Calculated properties

According to HSE, GeSi₄C₂ (R3m, #160) (biaxially strained by +0.5% in the (0001) plane) has a volume of 14.4 Å³/atom.